Calculations on ZnAgY₄ (110) in No. 123 (10.0 Å film) with LDA yield a work function φ of 3.35 eV.
Calculations on the (11-20) surface of MoN2 in P-6m2 (14.4 Å film) with LDA yield a work function φ of 3.79 eV.
With r2SCAN, we obtain for Ni₂Si (010) in No. 59 (3.8 Å film) a work function φ of 4.96 eV. Experimentally, Ni2Si (Pnma) has a work function of 4.79 eV (polycrystal).
Calculations on Nb₃N (100) in No. 62 (13.7 Å film) with BEEF-vdW yield a work function φ of 3.88 eV.
Calculations on a (100) film of V4N3 (about 8 Å thick) with PBEsol yield a work function φ of 3.60 eV.
Calculations on a slab model of the (001) surface of Sc₃Se (about 8 Å thick, with Al for the outermost Sc) with PBEsol+SOC yield a work function φ of 4.04 eV.
With r2SCAN+D3(BJ)+SOC, we obtain for PtKF₆ (112̄0) in No. 166 (3.8 Å film) a work function φ of 8.18 eV.
Calculations on Al₂Cu₄Ni (010) in No. 8 (3.6 Å film) with r2SCAN yield a work function φ of 4.45 eV.
With HSE06, we obtain for the (101) surface of ScZrTe in P4/nmm (10.9 Å film) a work function φ of 3.19 eV.
Calculations on the (0001) surface of ScIr2Ga4 in R-3m (6.9 Å film) with r2SCAN (remark: doubtful) yield a work function φ of 4.36 eV.
With HSE06, we obtain for CoMg₄ (001) in No. 15 (15.6 Å film) (remark: doubtful) a work function φ of 3.33 eV.
Calculations on Cu₆Sr₂As₅ (101) in No. 139 (12.4 Å film) with TASK (remark: doubtful: the cells may differ in a second way, such as a distortion that only some of them made, so their differences needn't come from the stated change) yield a work function φ of 3.86 eV.
Calculations on a slab model of the (100) surface of Al₄CoRu₃ (about 8 Å thick ({110} on the underlying cubic axes), with Si for the outermost Al) with r2SCAN yield a work function φ of 4.82 eV.
With LDA, we obtain for In₅Ti₂Zr (100) in No. 139 (6.4 Å film) a work function φ of 4.36 eV.
With r2SCAN+SOC, we obtain for the (100) surface of Au2SnBi in Pmmn (11.0 Å film) a work function φ of 4.39 eV.
With PBEsol, we obtain for Ga₁₀PdLa₂ (101) in No. 139 (8.6 Å film) a work function φ of 4.16 eV.
Calculations on the (110) surface of SrCa2Al in P4mm (8.2 Å film) with PBEsol yield a work function φ of 2.95 eV.
With rVV10, we obtain for a two-dimensional crystal of α-Nb₃Br₈ (1 layer) a work function φ of 4.59 eV.
With HSE03, we obtain for a slab model of the (112̄0) surface of SnInAu₂ (about 8 Å thick (on the ordered crystal's own axes), with Bi for the outermost In) a work function φ of 4.14 eV.
With HSE06, we obtain for Ga₂MgSiAs₄ (100) in No. 121 (8.7 Å film) a work function φ of 4.07 eV.
With r2SCAN, we obtain for the (101) surface of NaPoSe2 in I41/amd (10.7 Å film) a work function φ of 3.96 eV.
Calculations on SnRhY₂ (100) in No. 11 (5.8 Å film) with HISS yield a work function φ of 3.93 eV.
Calculations on MnMoV₂ (110) in No. 225 (10.4 Å film) with PBEsol yield a work function φ of 4.70 eV.
With HSE12, we obtain for the (110) surface of Sc5Pd4Au in P4/mmm (9.2 Å film) a work function φ of 3.50 eV.
With HSE12s, we obtain for a (110) film of MoMnAs (about 8 Å thick (on the ordered crystal's own axes), with Fe for the outermost Mn) (remark: doubtful: this k-mesh is coarse for a metal) a work function φ of 4.36 eV.
Calculations on CuSr₂ (010) in No. 62 (8.6 Å film) with SOGGA yield a work function φ of 2.69 eV.
With BEEF-vdW, we obtain for Sn₆CuCo (101̄0) in No. 148 (8.8 Å film) a work function φ of 4.31 eV.
With r2SCAN, we obtain for Cu₂Ge (100) in No. 129 (9.2 Å film) a work function φ of 4.72 eV.
Calculations on AlZn₂Cu (100) in No. 59 (4.3 Å film) with HSE06 (remark: doubtful) yield a work function φ of 4.39 eV.
Calculations on FeSc₅ (100) in No. 12 (20.4 Å film) with optPBE-vdW yield a work function φ of 3.28 eV.
With GAM, we obtain for the (10-10) surface of Ti3MoRh2 in P-3m1 (7.5 Å film) a work function φ of 3.49 eV.
Calculations on a two-dimensional crystal of NiSe₂ in No. 164 (3 layers) with optB86b-vdW yield a work function φ of 5.28 eV.